Compound & Symmetry & Case & Method & Remark & Result \\
\hline
LaSbP$_2$ & Cm & - & SevenNet-0 (machine-learned potential) & without LO-TO splitting & top zone-centre optical mode 273 cm-1 \\
ordered Ga$_{0.4}$Al$_{0.6}$P & Cm & - & LDA & - & cell volume per atom 20.1 Å³ per atom \\
Au$_5$Ag$_6$Cu & Immm & point defect V$_{Ag}^{0}$ (next to 4 Ag, 6 Au and 2 Cu), 36-atom supercell, elemental reference states & PBEsol & - & defect formation enthalpy ΔH$_f$ 0.87 eV \\
MgGeSb$_2$ & P3m1 & (11$\bar{2}$0) facet, slab thickness = 8.9 Å & WC & - & E$_{vac}$ − E$_{VBM}$ 4.75 eV \\
RbCrC2O6 & R-3 & Si substituting for C, 1 in 8 & r2SCAN+rVV10 & - & calculated largest energy gap near the Fermi level 2.698 eV; calculated E$_{gap}$ (HOMO-LUMO) 2.698 eV \\
silver selenide & Pnma & (010) facet, slab thickness = 4.8 Å & r2SCAN+D3(BJ)-ATM & - & E$_{vac}$ − E$_{VBM}$ 5.79 eV \\
LaV$_2$Si$_2$C & P4/mmm & point defect Al$_{Si}$, 1 in every 8 substituted & r²SCAN & - & density of states N(E) averaged over approximately E$_F$ ± 0.4 eV 0.596 states/eV per atom \\
AgCu2PSe4 & I-42m & (100) surface, 5.7 Å film & r²SCAN & - & calculated lowest direct band-gap energy E$_{dir}$ 1.642 eV \\
La2Au4Ga3Sb & P-4m2 & neutral La vacancy, 30-atom cell & r²SCAN & - & density of states N(E) averaged over approximately E$_F$ ± 0.4 eV 0.480 states/eV per atom \\
Si$_3$Ge$_2$Sn & Cm & point defect Bi$_{Sn}$ (next to 4 Ge), 1 in every 6 substituted & HSE06 & doubtful: it includes the strain energy of another functional's geometry & substitution energy E$_{sub}$ 1.24 eV \\
TaRuRh$_2$ & P4/mmm & point defect H$_{i}^{0}$, 32-atom supercell, elemental reference states & TM & doubtful: it includes the strain energy of another functional's geometry & defect formation enthalpy ΔH$_f$ -0.26 eV \\
AuSnBi & P3m1 & (11-20) surface, 4.2 Å film & r2SCAN-L & - & workfunction 4.34 eV \\
Ti$_4$AlN$_3$ & P6$_3$/mmc & point defect Cr$_{Al}$, 12.5% Cr substitution & r2SCAN+rVV10 & doubtful: the moment doesn't fit the electron count, so bands are partly filled on this k-mesh & total magnetic moment per cell 3.582 μ_B; maximum atom-resolved spin moment 3.538 μ_B \\
Rb$_2$RhF$_6$ & P$\bar{3}$m1 & (11$\bar{2}$0) facet, slab thickness = 11.8 Å & r²SCAN & - & surface formation energy 0.36 J/m2 \\
CoSn4 & P4/nbm & (100) surface, 12.4 Å film & r2SCAN+rVV10 & - & workfunction 4.26 eV \\
Pb$_3$SnSSe$_3$ & Amm2 & point defect V$_{Se}^{0}$ (next to 4 Pb and 2 Sn), 32-atom supercell, elemental reference states & PET-MAD-S 1.6 (machine-learned potential) & - & defect formation enthalpy ΔH$_f$ 2.51 eV \\
Mo$_2$CoNi$_2$Si$_4$ & Imm2 & - & PET-OMat-S (machine-learned potential) & - & cell volume per atom 14.2 Å³ per atom \\
La$_4$PdAg$_3$ & P4/mmm & (110) facet, slab thickness = 7.9 Å & r²SCAN & - & density of states N(E) averaged over approximately E$_F$ ± 0.2 eV 1.005 states/eV per atom \\
SrZn$_2$F$_6$ & C2/m & - & LDA & without LO-TO splitting & top zone-centre optical mode 496 cm-1 \\
Cd4HgS3Se2 & Imm2 & (010) surface, 10.5 Å film & TM & - & E$_{vac}$ − E$_{CBM}$ 4.55 eV \\
InAlSe2 & C2/c & (001) surface, 9.8 Å film & HSE06 & - & E$_{vac}$ − E$_{VBM}$ 5.35 eV \\
KAuBr$_6$ & P$\bar{1}$ & point defect V$_{Br}^{0}$ (3-fold site), 32-atom host supercell & r²SCAN & - & average outward movement of the atoms coordinating the defect site 0.016 Å; maximum host-atom displacement 0.361 Å \\
TaPbSeS & C2/m & - & MACE-MPA-0 (machine-learned potential) & - & formation energy per atom -0.77 eV atom⁻¹ \\
LiRuBi$_2$O$_6$ & P2$_1$/c & point defect Sn$_{Bi}$, 1 in every 8 substituted & PET-OMat-S (machine-learned potential) & not the ground state & substitution energy E$_{sub}$ -0.46 eV \\